DFT results

Formula	System	Functional	Remark	Result
amorphous indium-zinc oxide (1:3 In:Zn)	O atom (bonded to 2 In and 2 Zn at 1.96 to 2.16 Å), pristine, quenched model 7	LAK on r2SCAN geometries	such values missed their lab check; a learned potential made the glass	electric quadrupole coupling constant C_Q of the O-17 nucleus 1.57 MHz
In-Ga-Zn oxide (amorphous, 3:1:2 metal atomic ratio)	O atom (bonded to 1 In, 1 Ga and 2 Zn; 3.51 Å from the defect) at interstitial H (charge -1; as a hydroxyl; nearest metals Ga at 2.4 Å, Ga at 2.5 Å, In at 2.6 Å, In at 2.7 Å and Zn at 3.2 Å)	LAK on r2SCAN geometries	such values missed their lab check; a learned potential made the glass; it may ionize in a larger cell; metals trap two of the electrons, and in HSE06 such forms are almost never as stable as charge +1	electric quadrupole coupling constant C_Q of the O-17 nucleus 1.63 MHz
In-Ga-Zn oxide (amorphous, 1:4:1 metal atomic ratio)	O atom (bonded to 3 Ga and 1 Zn at 1.85 to 2.24 Å), pristine, quenched model 6	r2SCAN with semicore states	such values missed their lab check; a learned potential made the glass	electric quadrupole coupling constant C_Q of the O-17 nucleus -4.43 MHz
amorphous indium-zinc oxide (1:5 In:Zn)	O atom (neighbours Zn at 1.89 Å (which has 3 O), Zn at 1.94 Å (4 O), Zn at 1.98 Å (4 O), Zn at 2.00 Å (4 O); 3.04 Å from the defect) at an O vacancy (charge +2; the missing O was bonded to 1 In and 3 Zn; nearest metals Zn at 2.4 Å, Zn at 2.5 Å, Zn at 2.7 Å, Zn at 3.1 Å and In at 3.1 Å)	r²SCAN	such values missed their lab check; a learned potential made the glass; includes a lasting rearrangement of the glass	electric quadrupole coupling constant C_Q of the O-17 nucleus 3.02 MHz; electric-field-gradient (EFG) asymmetry η 0.70
amorphous gallium-zinc oxide (5:1 Ga:Zn)	O atom (bonded to 3 Ga; 2.06 Å from the defect) at an O vacancy (charge +2; the missing O was bonded to 3 Ga; nearest metals Ga at 1.8 Å, Ga at 1.9 Å, Ga at 2.6 Å, Ga at 3.2 Å and Ga at 3.3 Å)	LAK on r2SCAN geometries	such values missed their lab check; a learned potential made the glass; includes a lasting rearrangement of the glass	electric quadrupole coupling constant C_Q of the O-17 nucleus 5.82 MHz
amorphous InGaZnO4	O atom (bonded to 2 Ga and 1 Zn; 3.43 Å from the defect) at an O vacancy with one H 2.7 Å away (charge -1; as H on metal; the missing O was bonded to 1 In and 2 Zn; the metals nearest to the vacant site are Zn at 1.2 Å, Zn at 1.8 Å, In at 2.3 Å, Ga at 2.9 Å and Ga at 2.9 Å)	HSE06 on r2SCAN geometries	such values missed their lab check; a learned potential made the glass; metals trap two of the electrons, and in HSE06 such forms are almost never as stable as charge +1	electric quadrupole coupling constant C_Q of the O-17 nucleus 5.88 MHz
amorphous indium-gallium oxide (3:1 In:Ga)	O atom (bonded to 4 In; 2.36 Å from the defect) at interstitial H (charge -1; as a hydroxyl; nearest metals Ga at 2.4 Å, In at 2.6 Å, In at 2.7 Å, In at 2.8 Å and In at 2.9 Å)	r²SCAN	such values missed their lab check; a learned potential made the glass; metals trap two of the electrons, and in HSE06 such forms are almost never as stable as charge +1; includes a lasting rearrangement of the glass	electric quadrupole coupling constant C_Q of the O-17 nucleus 2.39 MHz; electric-field-gradient (EFG) asymmetry η 0.84
amorphous In-Ga oxide (In:Ga = 2:1)	O atom (bonded to 4 In; 3.19 Å from the defect) at interstitial H (charge +1; as a hydroxyl; nearest metals In at 2.3 Å, Ga at 2.4 Å, Ga at 2.7 Å, In at 3.0 Å and In at 3.2 Å)	LAK on r2SCAN geometries	such values missed their lab check; a learned potential made the glass	electric quadrupole coupling constant C_Q of the O-17 nucleus -2.64 MHz
In-Ga-Zn oxide (amorphous, 2:1:2 metal atomic ratio)	O atom (bonded to 1 In, 1 Ga and 2 Zn; 2.84 Å from the defect) at an O vacancy (charge 0; the missing O was bonded to 1 Ga and 3 Zn; nearest metals Zn at 1.2 Å, Ga at 1.9 Å, Zn at 2.3 Å, Zn at 2.6 Å and Zn at 3.6 Å)	HSE06 on r2SCAN geometries	such values missed their lab check; a learned potential made the glass	electric quadrupole coupling constant C_Q of the O-17 nucleus -2.65 MHz
amorphous gallium-zinc oxide (1:1 Ga:Zn)	O atom (bonded to 3 Ga; 2.64 Å from the defect) at an O vacancy holding one H (charge +1; as H on metal; the missing O was bonded to 2 Ga and 1 Zn; nearest metals Ga at 1.8 Å, Zn at 2.0 Å, Ga at 3.1 Å, Ga at 3.5 Å and Zn at 3.6 Å)	HSE06 on r2SCAN geometries	such values missed their lab check; a learned potential made the glass	electric quadrupole coupling constant C_Q of the O-17 nucleus 4.38 MHz
amorphous Ga-Zn oxide (Ga:Zn = 2:1)	O atom (bonded to 3 Ga; 2.72 Å from the defect) at interstitial H (charge -1; as H on metal; nearest metals Ga at 1.6 Å, Ga at 3.3 Å, Ga at 3.4 Å, Ga at 3.5 Å and Ga at 3.5 Å)	r²SCAN	such values missed their lab check; a learned potential made the glass; usually not the lowest form at this charge	electric quadrupole coupling constant C_Q of the O-17 nucleus 6.29 MHz; electric-field-gradient (EFG) asymmetry η 0.46
amorphous In-Ga oxide (In:Ga = 1:5)	O atom (bonded to 3 Ga; to 2 Ga without the defect; 3.96 Å from the defect) at interstitial H (charge +1; as a hydroxyl; nearest metals Ga at 2.4 Å, Ga at 2.5 Å, Ga at 2.9 Å, In at 3.0 Å and Ga at 3.1 Å)	HSE06 on r2SCAN geometries	such values missed their lab check; a learned potential made the glass; includes a lasting rearrangement of the glass	electric quadrupole coupling constant C_Q of the O-17 nucleus 5.59 MHz
In-Ga-Zn oxide (amorphous, 1:1:2 metal atomic ratio)	O atom (bonded to 3 In and 1 Zn; 2.99 Å from the defect) at interstitial H (charge -1; as H on metal; nearest metals Zn at 1.7 Å, Zn at 1.8 Å, Zn at 2.8 Å, Zn at 3.0 Å and In at 3.0 Å)	r²SCAN	such values missed their lab check; a learned potential made the glass; usually not the lowest form at this charge	electric quadrupole coupling constant C_Q of the O-17 nucleus 2.03 MHz; electric-field-gradient (EFG) asymmetry η 0.24
In-Ga-Zn oxide (amorphous, 2:3:1 metal atomic ratio)	O atom (bonded to 1 In, 1 Ga and 2 Zn; 3.76 Å from the defect) at an O vacancy (charge +2; the missing O was bonded to 1 In and 2 Ga; nearest metals Ga at 2.4 Å, In at 2.5 Å, Ga at 3.4 Å, In at 3.4 Å and Ga at 3.4 Å)	LAK on r2SCAN geometries	such values missed their lab check; a learned potential made the glass; includes a lasting rearrangement of the glass; the sign means little, as η is near 1	electric quadrupole coupling constant C_Q of the O-17 nucleus 2.80 MHz
amorphous indium-zinc oxide (2:1 In:Zn)	O atom (bonded to 2 In and 2 Zn; 3.91 Å from the defect) at an O vacancy (charge 0; the missing O was bonded to 3 In; nearest metals In at 1.9 Å, In at 2.0 Å, In at 2.5 Å, Zn at 3.0 Å and Zn at 3.1 Å)	HSE06 on r2SCAN geometries	such values missed their lab check; a learned potential made the glass; the sign means little, as η is near 1	electric quadrupole coupling constant C_Q of the O-17 nucleus 2.00 MHz
In-Ga-Zn oxide (amorphous, 3:2:1 metal atomic ratio)	O atom (bonded to 3 In and 1 Zn; 3.76 Å from the defect) at interstitial H (charge -1; as a hydroxyl; nearest metals In at 2.4 Å, Zn at 2.4 Å, In at 2.5 Å, Ga at 2.6 Å and In at 3.1 Å)	HSE06 on r2SCAN geometries	such values missed their lab check; a learned potential made the glass; metals trap two of the electrons, and in HSE06 such forms are almost never as stable as charge +1	electric quadrupole coupling constant C_Q of the O-17 nucleus -3.64 MHz
In-Ga-Zn oxide (amorphous, 2:1:3 metal atomic ratio)	O atom (bonded to 2 In and 1 Ga; 3.70 Å from the defect) at interstitial H (charge -1; as H on metal; nearest metals In at 1.8 Å, Zn at 2.4 Å, Zn at 2.5 Å, In at 2.8 Å and Zn at 3.0 Å)	r²SCAN	such values missed their lab check; a learned potential made the glass; usually not the lowest form at this charge; the sign means little, as η is near 1	electric quadrupole coupling constant C_Q of the O-17 nucleus 5.16 MHz; electric-field-gradient (EFG) asymmetry η 0.96
In-Ga-Zn oxide (amorphous, 1:2:1 metal atomic ratio)	O atom (bonded to 2 In and 1 Ga at 1.83 to 2.12 Å), pristine, quenched model 7	LAK on r2SCAN geometries	such values missed their lab check; a learned potential made the glass	electric quadrupole coupling constant C_Q of the O-17 nucleus 4.52 MHz
amorphous indium-gallium oxide (1:2 In:Ga)	O atom (bonded to 1 In and 2 Ga at 1.85 to 2.15 Å), pristine, quenched model 3	r2SCAN with semicore states	such values missed their lab check; a learned potential made the glass	electric quadrupole coupling constant C_Q of the O-17 nucleus 6.18 MHz
amorphous In-Zn oxide (In:Zn = 5:1)	O atom (bonded to 4 In; 2.66 Å from the defect) at an O vacancy (charge +2; the missing O was bonded to 4 In; nearest metals In at 2.4 Å, In at 2.4 Å, In at 2.5 Å, In at 2.6 Å and Zn at 3.7 Å)	HSE06 on r2SCAN geometries	such values missed their lab check; a learned potential made the glass	electric quadrupole coupling constant C_Q of the O-17 nucleus 2.35 MHz
amorphous In-Ga-Zn oxide (In:Ga:Zn = 4:1:1)	O atom (bonded to 1 In, 1 Ga and 1 Zn; 2.71 Å from the defect) at an O vacancy holding one H (charge -1; as H on metal; the missing O was bonded to 2 In, 1 Ga and 1 Zn; nearest metals In at 1.7 Å, Ga at 1.8 Å, Zn at 2.3 Å, In at 2.5 Å and Zn at 3.8 Å)	LAK on r2SCAN geometries	such values missed their lab check; a learned potential made the glass; metals trap two of the electrons, and in HSE06 such forms are almost never as stable as charge +1	electric quadrupole coupling constant C_Q of the O-17 nucleus 3.36 MHz
In-Ga-Zn oxide (amorphous, 1:1:4 metal atomic ratio)	O atom (bonded to 2 Ga and 2 Zn; to 2 Ga and 1 Zn without the defect; 3.45 Å from the defect) at an O vacancy holding one H (charge +1; as H on metal; the missing O was bonded to 2 Ga and 2 Zn; nearest metals Ga at 1.8 Å, Ga at 1.9 Å, Zn at 2.5 Å, Zn at 2.7 Å and Zn at 3.3 Å)	LAK on r2SCAN geometries	such values missed their lab check; a learned potential made the glass; includes a lasting rearrangement of the glass	electric quadrupole coupling constant C_Q of the O-17 nucleus 3.73 MHz
Ga₂O₃ with an amorphous structure	O atom (bonded to 3 Ga at 1.84 to 2.03 Å), pristine, quenched model 7	r2SCAN with semicore states	such values missed their lab check; a learned potential made the glass	electric quadrupole coupling constant C_Q of the O-17 nucleus 5.38 MHz
amorphous In-Ga-Zn oxide (In:Ga:Zn = 5:1:3)	O atom (bonded to 4 In at 2.11 to 2.21 Å), defect-free, quenched sample 5	r2SCAN with semicore states	such values missed their lab check; a learned potential made the glass	electric quadrupole coupling constant C_Q of the O-17 nucleus 2.26 MHz
In-Ga-Zn oxide (amorphous, 10:1:1 metal atomic ratio)	O atom (bonded to 3 In and 1 Zn; 3.37 Å from the defect) at an O vacancy holding one H (charge +1; as H on metal; the missing O was bonded to 4 In; nearest metals In at 2.0 Å, In at 2.5 Å, In at 2.6 Å, In at 3.4 Å and In at 4.2 Å)	LAK on r2SCAN geometries	such values missed their lab check; a learned potential made the glass	electric quadrupole coupling constant C_Q of the O-17 nucleus 4.59 MHz
amorphous indium-zinc oxide (1:2 In:Zn)	O atom (bonded to 2 In and 2 Zn at 2.04 to 2.13 Å), pristine, quenched model 6	r2SCAN with semicore states	such values missed their lab check; a learned potential made the glass; the sign means little, as η is near 1	electric quadrupole coupling constant C_Q of the O-17 nucleus -2.03 MHz
amorphous indium-gallium oxide (1:1 In:Ga)	O atom (bonded to 4 Ga; to 3 Ga without the defect; 2.28 Å from the defect) at an O vacancy holding two H (charge +2; as one H on metal and a hydroxyl; the missing O was bonded to 3 Ga; nearest metals Ga at 1.9 Å, Ga at 2.0 Å, Ga at 2.4 Å, In at 3.3 Å and Ga at 3.3 Å)	r²SCAN	such values missed their lab check; a learned potential made the glass	electric quadrupole coupling constant C_Q of the O-17 nucleus 2.70 MHz; electric-field-gradient (EFG) asymmetry η 0.43
In-Ga-Zn oxide (amorphous, 3:1:1 metal atomic ratio)	O atom (bonded to 3 In and 1 Zn; 2.46 Å from the defect) at an O vacancy holding two H (charge 0; as two H on metals; the missing O was bonded to 1 In and 2 Ga; nearest metals Ga at 2.0 Å, Ga at 2.2 Å, In at 2.7 Å, In at 3.4 Å and In at 3.6 Å)	HSE06 on r2SCAN geometries	such values missed their lab check; a learned potential made the glass; the sign means little, as η is near 1	electric quadrupole coupling constant C_Q of the O-17 nucleus 2.79 MHz